Calculated properties

Compound & Symmetry & Case & Theory & Remark & Result \\
\hline
Pb$_{7}$Se$_{3}$Te$_{4}$ & #166 & +1.6% [0001] uniaxial strain, lateral dimensions fixed & TM & - & theoretical E$_{g}$ (direct) 0.745 eV \\
CaO$_{6}$V$_{2}$ & #12 & -1.5% [010] uniaxial strain, lateral dimensions fixed & revTPSS & - & theoretical E$_{g}$ (direct) 2.956 eV \\
C$_{3}$H$_{5}$AuClN & #11 & - & HSE06+D3(BJ) & - & theoretical E$_{g}$ (direct) 4.903 eV; directionally averaged hole effective mass (harmonic mean) 3.769 m_0; shear modulus (VRH average) 3.82 GPa; Hill Young's modulus E$_{H}$ 10.07 GPa; Poisson's ratio (Voigt–Reuss–Hill average) 0.318 \\
S$_{4}$Se$_{6}$Sn$_{3}$Ti$_{2}$ & #156 & - & r²SCAN+D3(BJ) & doubtful: the gap is so narrow that the bands may be crossed or inverted & theoretical E$_{g}$ (direct) 0.061 eV \\
CsInSe & #129 & - & AM05 & - & theoretical E$_{g}$ (direct) 0.608 eV \\
CaO$_{3}$Sn & #148 & under biaxial strain of -1.5% in the (0001) plane & HSE06 & - & theoretical E$_{g}$ (direct) 5.302 eV; directionally averaged hole effective mass (harmonic mean) 2.120 m_0; E(ε) − E(0) 6.319 meV atom⁻¹; half-trace of the in-plane stress tensor (compression negative) -4.870 GPa \\
CdHg$_{4}$MgS$_{6}$ & #8 & +1.6% [100] uniaxial strain, lateral dimensions fixed & HSE06 & - & theoretical E$_{g}$ (direct) 1.334 eV; E(ε) − E(0) 1.619 meV atom⁻¹; applied uniaxial stress (σ > 0 for tension) 1.334 GPa \\
Co$_{5}$Sb$_{5}$V$_{4}$ & #82 & - & HSE06 & - & theoretical E$_{g}$ (direct) 1.732 eV \\
CsNa2As & R-3m & - & PBEsol & doubtful: the gap is so narrow that the bands may be crossed or inverted & theoretical E$_{g}$ (direct) 0.109 eV \\
In5P2As2Sb & C2 & - & r²SCAN+D3(BJ) & - & theoretical E$_{g}$ (direct) 0.353 eV \\
Lu$_{2}$O$_{5}$Sr$_{3}$Te & #123 & using the Sr$_{3}$Sc$_{2}$O$_{5}$Te cell parameters & TASK & - & theoretical E$_{g}$ (direct) 3.938 eV \\
ordered RhSbSe$_{0.25}$S$_{0.75}$ & #146 & under biaxial strain of +3% in the (0001) plane & HSE06 & - & theoretical E$_{g}$ (direct) 1.682 eV; directionally averaged hole effective mass (harmonic mean) 0.346 m_0; E(ε) − E(0) 24.58 meV atom⁻¹; half-trace of the in-plane stress tensor (compression negative) 6.889 GPa \\
Sc2Y2GaN5 & R-3m & - & HISS & - & theoretical E$_{g}$ (direct) 2.716 eV \\
ordered Ag$_{2}$CdSi$_{0.5}$Ge$_{0.5}$S$_{4}$ & #6 & under biaxial strain of -2% in the (001) plane & HSE06 & - & theoretical E$_{g}$ (direct) 2.087 eV; E(ε) − E(0) 4.767 meV atom⁻¹; half-trace of the in-plane stress tensor (compression negative) -1.547 GPa \\
AlBr$_{5}$Cd & #71 & - & HSE12 & - & theoretical E$_{g}$ (direct) 1.710 eV \\
ordered Cd$_{0.25}$Hg$_{0.75}$Se$_{0.5}$Te$_{0.5}$ & #35 & using the MgHg$_{3}$Se$_{2}$Te$_{2}$ cell parameters & HSE06 & - & theoretical E$_{g}$ (direct) 0.198 eV \\
TlSe-type InGaSe2 & I4/mcm & +2.4% uniaxial strain along [110] & r2SCAN & doubtful: the gap is so narrow that the bands may be crossed or inverted & theoretical E$_{g}$ (direct) 0.116 eV \\
Br$_{4}$Rb$_{2}$S & #139 & - & evGW@r²SCAN & - & theoretical E$_{g}$ (direct) 5.186 eV \\
AsF$_{6}$In & #148 & - & r2SCAN & - & theoretical E$_{g}$ (direct) 3.886 eV \\
CdHgMg$_{4}$Se$_{6}$ & #1 & - & GW (G₀W₀@r²SCAN) & - & theoretical E$_{g}$ (direct) 2.883 eV \\
MoO$_{8}$V$_{2}$ & #35 & - & GW (G₀W₀@PBE) & - & theoretical E$_{g}$ (direct) 2.546 eV; median of the optical transition energies 6.003 eV \\
Ag$_{3}$RbS$_{2}$ & #12 & - & HSE06 & - & theoretical E$_{g}$ (direct) 1.277 eV \\
B$_{2}$BaBiO$_{7}$Sb & #146 & - & HSE06 & - & theoretical E$_{g}$ (direct) 4.077 eV; directionally averaged hole effective mass (harmonic mean) 1.160 m_0 \\
ZnN6 & C2 & +2.4% biaxial strain in the (010) plane & r²SCAN0 & - & theoretical E$_{g}$ (direct) 6.043 eV \\